- AlMn$_4$W (F$\bar{4}$3m, No. 216): DFT (r2SCAN) average DOS within approximately ±0.4 eV of the Fermi level 0.750 states/eV per atom, spin polarisation in the vicinity of the Fermi level 49.29 %, maximum atom-resolved spin moment 1.406 μ_B
- Co$_6$TiTa (Pmm2, No. 25): DFT (PBEsol) average DOS within approximately ±0.4 eV of the Fermi level 1.204 states/eV per atom, spin polarisation in the vicinity of the Fermi level -33.97 %, maximum atom-resolved spin moment 0.981 μ_B
- Ga$_5$Cu (I4/mcm, No. 140): LAK (remark: doubtful) average DOS within approximately ±0.4 eV of the Fermi level 0.301 states/eV per atom
- NbTaSi$_3$C$_5$ (P3m1, No. 156), Li$_\text{i}$ (q = 0), 40-atom supercell: OFR2 average DOS within approximately ±0.4 eV of the Fermi level 0.310 states/eV per atom
- L12 Pt$_3$Cr, Ge$_\text{Pt}$, x_Ge = 8.33%: DFT (PBEsol) average DOS within approximately ±0.4 eV of the Fermi level 0.865 states/eV per atom, spin polarisation in the vicinity of the Fermi level 71.94 %, total magnetic moment per cell 12.46 μ_B, maximum atom-resolved spin moment 2.916 μ_B
- Zr$_2$Hf$_3$Se$_6$Te$_4$ (P3m1, No. 156), Se$_\text{Te}$ (q = 0) (site 1 of 4), 45-atom supercell: r2SCAN+D3(BJ) average DOS within approximately ±0.4 eV of the Fermi level 0.189 states/eV per atom
- Sr$_4$SiGe$_3$ (Pmm2, No. 25), Ga$_\text{Ge}$ (site 1 of 3), sublattice concentration 1/12: DFT (r2SCAN) average DOS within approximately ±0.4 eV of the Fermi level 0.309 states/eV per atom
- SnGe8Si (R3m), C substituting for Ge (site 4 of 8), 1 in 24: DFT (LDA) average DOS within approximately ±0.4 eV of the Fermi level 0.096 states/eV per atom
- Co$_3$RuSi$_8$ (Fmmm, No. 69), V$_\text{Co}$ (q = 0) (site 1 of 2), 24-atom supercell: DFT (PBEsol) average DOS within approximately ±0.4 eV of the Fermi level 0.400 states/eV per atom
- SnAl$_2$Ag$_9$ (P4/mmm, No. 123), C$_\text{i}$ (q = 0), 24-atom supercell: DFT (r2SCAN) average DOS within approximately ±0.4 eV of the Fermi level 0.274 states/eV per atom
- C15 Ni$_2$Gd, Ca$_\text{Gd}$, x_Ca = 12.5%: DFT (PBEsol) average DOS within approximately ±0.4 eV of the Fermi level 0.728 states/eV per atom, spin polarisation in the vicinity of the Fermi level -0.61 %, total magnetic moment per cell 49.22 μ_B, maximum atom-resolved spin moment 6.988 μ_B
- Al$_7$Ag$_2$Ca$_3$ (R$\bar{3}$m, No. 166), Cd$_\text{Ag}$, sublattice concentration 1/8: hybrid DFT (HSE06) average DOS within approximately ±0.4 eV of the Fermi level 0.320 states/eV per atom
- Zr$_3$HfP$_4$ (Pm$\bar{3}$m, No. 221): mBEEF average DOS within approximately ±0.4 eV of the Fermi level 0.445 states/eV per atom
- AlCuNiZr (P$\bar{3}$m1, No. 164): hybrid DFT (HSE06) average DOS within approximately ±0.4 eV of the Fermi level 0.392 states/eV per atom
- Nb$_3$B$_2$ (P4/mbm, No. 127), Au$_\text{Nb}$ (6-fold site), sublattice concentration 1/18: DFT (r2SCAN) average DOS within approximately ±0.4 eV of the Fermi level 0.354 states/eV per atom
- LaCd$_3$MgSr$_3$ (I4/mmm, No. 139): DFT (PBEsol) average DOS within approximately ±0.4 eV of the Fermi level 0.800 states/eV per atom, enthalpy of mixing ΔH$_{mix}$ from the P4/mmm end members Sr$_3$Mg$_4$La and Sr$_3$Cd$_4$La -0.320 meV per atom